Calculated properties

Task: estimate the DD-PBE0 on HSE06 geometries result for B on Si's site next to Se on Si's site in diamond cubic Si in Fd-3m (charge 0, spin 1/2, about Cs symmetry, nucleus: Si with 3 Si at 2.34 to 2.35 Å and 1 Se at 2.51 Å, 4.02 Å from the atom with the most spin) (remark: probably depends on the cell's size; the isotropic part lacks core polarization).
Answer: ²⁹Si isotropic hf coupling (A$_{xx}$ + A$_{yy}$ + A$_{zz}$)/3 -15.9 MHz and b(²⁹Si) (A∥ = a + 2b) -9.60 MHz

Task: estimate the TASK on r²SCAN geometries result for zinc-doped cubic BN (space group F-43m), 1.56% B-site substitution, 1.3×10²¹ cm⁻³ (periodic array of neutral dopants, at the undoped r2SCAN lattice, no spin-orbit coupling) (remark: not checked against measurements; its carriers are neither clearly free nor bound; the valence band edge is ill-defined).
Answer: calculated mean height above the valence band edge of the majority-spin impurity band in the forbidden gap 0.10 eV, calculated lower edge of the majority-spin in-gap impurity band relative to the VBM -0.01 eV, calculated upper edge of the majority-spin impurity band in the gap, measured from the valence band maximum 0.24 eV, occupation of the spin-up (majority) impurity band in the bandgap 99 %, Zn site-projected character of the majority-spin impurity band (IB) within the bandgap 14 % and contribution from the neighbours of Zn to the impurity band in the band gap (majority spin) 30 %

Task: estimate the PBEsol result for the band of the Ta-Cl stretch of Cl bonded to Mo and Ta (mixed with the symmetric Mo-Cl stretch of Cl bonded to three Mo; one mode per cell) at the reacting site after the step TaCl5 → TaCl4* + Cl* on clean Mo(110) (1.1 nm² cell) (remark: not checked against measurements; the product may have lower forms).
Answer: I$_{IR}$ per cell (E ⊥ surface) 0.3 km/mol

Task: estimate the HSE06 ΔSCF result for an O atom (bonded to 1 H at 0.97 Å, 1 Si at 1.68 Å and 1 Al at 2.01 Å; bonded to the added H; 0.5 Å into the amorphous SiO2 from the interface) at an O vacancy with added 2 H (charge +4; 1.4 Å into the amorphous Al2O3 from the interface) in a stack of a-Al$_{2}$O$_{3}$-coated a-SiO$_{2}$ (remark: atoms' shifts narrowly missed their lab check; one small model of the interface; includes a wider rearrangement of the stack; an unsure alignment; the passivant doesn't stay bonded at the defect).
Answer: O 1s chemical shift relative to the same atom in the absence of the defect 3.86 eV

Q: What does r2SCAN give for the (Cl$_\text{Se}$–P$_\text{Se}$) defect complex in 2H-WSe$_{2}$ (2H polytype, at the measured lattice, charge 0, C3v symmetry)?
A: The mean separation of the defect's phosphorus atom from 3 neighbouring tungsten atoms is 2.429 angstrom, the mean separation of the defect's chlorine atom from 3 neighbouring tungsten atoms is 2.467 angstrom and the total spin magnetic moment is 0 Bohr magnetons.

Q: What does HSE06 give for the (P$_\text{In}$–P$_\text{In}$) defect complex in zinc blende InP in No. 216 (charge -1, spin 1/2, about C1 symmetry, nucleus: P with 3 In at 2.54 to 2.56 Å and 1 P at 2.70 Å, 2.7 Å from the atom with the most spin) (remark: this charge is never the stable one; the isotropic part lacks core polarization)?
A: The A$_{iso}$(³¹P) is 1122 MHz and the dipolar ³¹P hyperfine coupling T (A∥ = A$_{iso}$ + 2T) is 35.8 MHz.

Q: What does TASK give for a •N≡Ga3 dangling bond with an added F, near the interface of Si$_{3}$N$_{4}$ on polar-face Al$_{0.25}$Ga$_{0.75}$N (1.0 Å into the Al0.25Ga0.75N from interface 2, the N face, (000-1), of Al0.25Ga0.75N against Si3N4) (remark: one site in one model; shallow levels aren't counted; a lower structure may be missing; the passivant doesn't stay bonded at the defect; the defect moves or rebonds away from this site; a nearby site is lower; a lower state of another sort isn't counted; its depth differs with its charge)?
A: The q(E$_{F}$ = E$_{VBM}$), Al$_{0.25}$Ga$_{0.75}$N is 0.00 e and the q(E$_{F}$ = E$_{CBM}$), Al$_{0.25}$Ga$_{0.75}$N is -2 e.

Task: estimate the RPBE//rev-vdW-DF2 result for the reaction cyclo[CH(SiH3)CHCHCHCH]* → (Cp)* + SiH3* on Si-terminated ZrSi2(021) (axes c < a < b) (remark: not checked against measurements).
Answer: reaction energy at infinite separation of the adsorbed species -0.76 eV